r2SCAN+rVV10 predicts that one CO molecule in BPSG (Si28B6P4O75 model, Si:B:P = 14:3:2) (remark: not checked against measurements; the glass is a bond-switching model; in some cells what the saddle joins is unconfirmed, or the top is approximate, as no saddle converged) has a barrier to permeation (highest point of the easiest path through the glass, relative to the free gas, median over 5 cells) of 0.69 eV, a barrier to permeation with zero-point energy (highest point of the easiest path through the glass, relative to the free gas, median over 5 cells) of 0.74 eV, a barrier to diffusion (highest point of the easiest path through the glass, relative to the lowest site, median over 5 cells) of 0.94 eV and a barrier to diffusion with zero-point energy (highest point of the easiest path through the glass, relative to the lowest site, median over 5 cells) of 0.96 eV.
r2SCAN+rVV10 predicts that one CO2 molecule in OSG (SiCOH) with two methyl groups per three Si atoms (modeled as Si27C18O45H54) (at one cell's bottleneck, centred 1.94 Å from the nearest atom of the undisturbed glass, closest contact O to H 2.41 Å) (remark: not checked against measurements; the glass is a bond-switching model; what the saddle joins is unconfirmed; the top is approximate, as no saddle converged) has a barrier to permeation (highest point of the easiest path through the glass, relative to the free gas) of -0.16 eV, a barrier to diffusion (highest point of the easiest path through the glass, relative to the lowest site) of 0.23 eV and a zero-point correction to the barrier to permeation of 0.02 eV.
r2SCAN on r2SCAN+rVV10 geometries gives one CO molecule in reduced-density amorphous SiO2 (at one cell's bottleneck, in a ring of 8 Si and 8 O atoms, centred 2.4 Å from the nearest atom of the undisturbed glass, closest contact C to O 2.61 Å) (remark: not checked against measurements; the glass is a bond-switching model) a barrier to permeation (highest point of the easiest path through the glass, relative to the free gas) of 0.66 eV and a barrier to diffusion (highest point of the easiest path through the glass, relative to the lowest site) of 0.73 eV.
r2SCAN on r2SCAN+rVV10 geometries gives one NH3 molecule in organosilicate glass (SiCOH) with CH2 as a quarter of its bridges (modelled as Si32C16O48H32) (at one cell's bottleneck, centred 1.92 Å from the nearest atom of the undisturbed glass, closest contact H to H 1.93 Å) (remark: not checked against measurements; the glass is a bond-switching model; a lower path may be missing; the top is approximate, as no saddle converged) a barrier to permeation (highest point of the easiest path through the glass, relative to the free gas) of 0.83 eV and a barrier to diffusion (highest point of the easiest path through the glass, relative to the lowest site) of 1.14 eV.
r2SCAN on r2SCAN+rVV10 geometries predicts that one He atom in amorphous phosphosilicate with a 1:8 phosphorus-to-silicon atom ratio (represented by Si32P4O74) (at one cell's bottleneck, in a ring of 5 Si, 1 P and 6 O atoms, centred 2.12 Å from the nearest atom of the undisturbed glass, closest contact He to O 2.33 Å) (remark: not checked against measurements; the glass is a bond-switching model) has a barrier to permeation (highest point of the easiest path through the glass, relative to the free gas) of 0.35 eV and a barrier to diffusion (highest point of the easiest path through the glass, relative to the lowest site) of 0.34 eV.
r2SCAN on r2SCAN+rVV10 geometries gives one NH3 molecule in amorphous SiBCN with 8% H (modelled as Si28B24N54C8H10) (at one cell's bottleneck, centred 1.47 Å from the nearest atom of the undisturbed glass, closest contact H to N 1.93 Å) (remark: not checked against measurements; the glass is a bond-switching model; for the intact gas, which may also react with the glass; the gas only turns or shifts at the saddle; counted from a lower form of the glass; a lower path may be missing) a barrier to permeation (highest point of the easiest path through the glass, relative to the free gas) of 2.71 eV and a barrier to diffusion (highest point of the easiest path through the glass, relative to the lowest site) of 3.64 eV.
r2SCAN on r2SCAN+rVV10 geometries predicts that one NH3 molecule in hydrogenated amorphous silicon carbonitride (SiCN:H) with 21% H (modelled as Si46N32C26H28) (at one cell's bottleneck, in a ring of 7 Si, 5 C and 2 N atoms, centred 1.05 Å from the nearest atom of the undisturbed glass, closest contact H to H 1.61 Å) (remark: not checked against measurements; the glass is a bond-switching model; for the intact gas, which may also react with the glass; one of the path's saddles is unconfirmed, so the barrier may be too low; a lower path may be missing) has a barrier to permeation (highest point of the easiest path through the glass, relative to the free gas) of 2.82 eV and a barrier to diffusion (highest point of the easiest path through the glass, relative to the lowest site) of 3.24 eV.
r2SCAN+rVV10 gives one He atom in OH-containing amorphous SiO2 (OH/Si molar ratio 1/6, cell composition Si36O75H6) (at one cell's bottleneck, in a ring of 7 Si and 7 O atoms, centred 2.19 Å from the nearest atom of the undisturbed glass, closest contact He to O 2.42 Å) (remark: not checked against measurements; the glass is a bond-switching model) a barrier to permeation (highest point of the easiest path through the glass, relative to the free gas) of 0.16 eV, a barrier to diffusion (highest point of the easiest path through the glass, relative to the lowest site) of 0.20 eV and a zero-point correction to the barrier to permeation of 0.04 eV.
rev-vdW-DF2 on r2SCAN+rVV10 geometries predicts that one N2 molecule in non-crystalline SiC hydrogenated to 42 at.% H (cell formula Si40C44H60) (at one cell's bottleneck, in a ring of 12 Si and 12 C atoms, centred 1.37 Å from the nearest atom of the undisturbed glass, closest contact N to H 2.19 Å) (remark: not checked against measurements; the glass is a bond-switching model) has a barrier to permeation (highest point of the easiest path through the glass, relative to the free gas) of 2.24 eV and a barrier to diffusion (highest point of the easiest path through the glass, relative to the lowest site) of 1.84 eV.
PBE0-D3(BJ) on r2SCAN+rVV10 geometries predicts that one NO molecule in hydrogenated a-SiCN containing 39 atom % H (Si36N22C28H54 supercell) (at one cell's bottleneck, centred 2.06 Å from the nearest atom of the undisturbed glass, closest contact N to H 2.21 Å) (remark: not checked against measurements; the glass is a bond-switching model; the search can miss sites where the gas takes an electron or reacts; the barrier is only a lower bound for its path; the top is approximate, as no saddle converged) has a barrier to permeation (highest point of the easiest path through the glass, relative to the free gas) of 0.03 eV and a barrier to diffusion (highest point of the easiest path through the glass, relative to the lowest site) of 0.28 eV.
rev-vdW-DF2 on r2SCAN+rVV10 geometries gives one Ar atom in hydrogenated amorphous silicon, with 10% H (modelled as H12Si108) (at one cell's bottleneck, in a ring of 11 Si atoms, centred 1.8 Å from the nearest atom of the undisturbed glass, closest contact Ar to H 2.40 Å) (remark: not checked against measurements; a learned potential made the glass; bonds of the glass change) a barrier to permeation (highest point of the easiest path through the glass, relative to the free gas) of 3.82 eV and a barrier to diffusion (highest point of the easiest path through the glass, relative to the lowest site) of 4.04 eV.
r2SCAN on r2SCAN+rVV10 geometries predicts that one triplet O2 molecule in organosilicate glass (SiCOH) with CH3/Si = 1 (Si22C22O33H66 model) (at one cell's bottleneck, centred 1.83 Å from the nearest atom of the undisturbed glass, closest contact O to H 2.51 Å) (remark: not checked against measurements; the glass is a bond-switching model; the search can miss sites where the gas takes an electron or reacts; the top is approximate, as no saddle converged) has a barrier to permeation (highest point of the easiest path through the glass, relative to the free gas) of 0.17 eV and a barrier to diffusion (highest point of the easiest path through the glass, relative to the lowest site) of 0.23 eV.
PBE0-D3(BJ) on r2SCAN+rVV10 geometries predicts that one H2 molecule in Si4O5N2 in the amorphous state (at one cell's bottleneck, in a ring of 6 Si, 1 N and 5 O atoms, centred 2.11 Å from the nearest atom of the undisturbed glass, closest contact H to O 2.17 Å) (remark: not checked against measurements; a learned potential made the glass) has a barrier to permeation (highest point of the easiest path through the glass, relative to the free gas) of 0.55 eV and a barrier to diffusion (highest point of the easiest path through the glass, relative to the lowest site) of 0.71 eV.
rev-vdW-DF2 on r2SCAN+rVV10 geometries gives one Kr atom in OSG (SiCOH) with one methyl group per three Si atoms (modeled as Si30C10O55H30) (at one cell's bottleneck, centred 1.07 Å from the nearest atom of the undisturbed glass, closest contact Kr to H 2.66 Å) (remark: not checked against measurements; the glass is a bond-switching model) a barrier to permeation (highest point of the easiest path through the glass, relative to the free gas) of 0.48 eV and a barrier to diffusion (highest point of the easiest path through the glass, relative to the lowest site) of 0.68 eV.
rev-vdW-DF2 on r2SCAN+rVV10 geometries gives one H2O molecule in non-crystalline silicon oxycarbide containing 9 atom % C but no H (simulation cell Si42C10O64) (at one cell's bottleneck, in a ring of 7 Si and 7 O atoms, centred 2.28 Å from the nearest atom of the undisturbed glass, closest contact H to O 1.88 Å) (remark: not checked against measurements; the glass is a bond-switching model; for the intact gas, which may also react with the glass) a barrier to permeation (highest point of the easiest path through the glass, relative to the free gas) of 0.22 eV and a barrier to diffusion (highest point of the easiest path through the glass, relative to the lowest site) of 0.97 eV.
rev-vdW-DF2 on r2SCAN+rVV10 geometries predicts that one H2 molecule in amorphous fluorinated silicon oxide (SiOF) with 7 at.% fluorine (simulation cell Si36F8O68) (at one cell's bottleneck, in a ring of 7 Si and 7 O atoms, centred 2.06 Å from the nearest atom of the undisturbed glass, closest contact H to O 2.37 Å) (remark: not checked against measurements; the glass is a bond-switching model) has a barrier to permeation (highest point of the easiest path through the glass, relative to the free gas) of 0.26 eV and a barrier to diffusion (highest point of the easiest path through the glass, relative to the lowest site) of 0.39 eV.
r2SCAN on r2SCAN+rVV10 geometries gives one CO molecule in a-C:H with a hydrogen content of 36 at.% (simulation cell C96H54) (at one cell's bottleneck, centred 1.78 Å from the nearest atom of the undisturbed glass, closest contact C to H 1.85 Å) (remark: not checked against measurements; the glass is a bond-switching model; for the intact gas, which may also react with the glass; a lower path may be missing) a barrier to permeation (highest point of the easiest path through the glass, relative to the free gas) of 1.31 eV and a barrier to diffusion (highest point of the easiest path through the glass, relative to the lowest site) of 1.42 eV.